MgPd2Ga (Fm-3m) by r2SCAN+rVV10 -> density of states within about 0.2 eV of the Fermi energy 0.376 states/eV per atom, average v<sub>F</sub> 9.110 10⁵ m/s
MgBe<sub>2</sub>Zn<sub>2</sub>S<sub>5</sub> (R3m) by HSE06 -> calculated direct gap E<sub>g</sub>,dir 3.978 eV, m<sub>h</sub>* (harmonic average over directions) 0.546 mₑ
Sc<sub>2</sub>Ag<sub>2</sub>CrW<sub>3</sub>O<sub>16</sub> (P-4m2) by r²SCAN (remark: doubtful: the cell and its end members may not have kept one structure) -> energy relative to the composition-weighted average of ScAgCr<sub>2</sub>O<sub>8</sub> and ScAgW<sub>2</sub>O<sub>8</sub> in their I-4m2 forms -20.07 meV/atom
Cu<sub>2</sub>SnBr<sub>6</sub> (R-3), atomically thin sheet, layer count 4 by HISS -> calculated energy band gap 2.1 eV
V3Cr (P4/mmm) by HSE06 -> atomic volume 13 Å^3/atom
Ba<sub>3</sub>AlO<sub>5</sub> (I4/mcm) by PBEsol -> density of states within about 0.4 eV of the Fermi energy 0.817 states/eV per atom
ε-tungsten semicarbide (11-20), 7.8 Å thin film by HSEsol -> density of states within about 0.2 eV of the Fermi energy 0.464 states/eV per atom
Na<sub>2</sub>Pd<sub>3</sub>O<sub>4</sub> (Immm), substitutional copper impurity at the palladium site (Cu<sub>Pd</sub>) (site 2 of 2), 1/12 substitution by HSE12 -> calculated largest energy gap near the Fermi level 2.526 eV, calculated energy gap between occupied and unoccupied states 2.526 eV, total spin moment m<sub>s</sub> of the cell 1 Bohr magnetons, highest spin moment of any atom 0.739 Bohr magnetons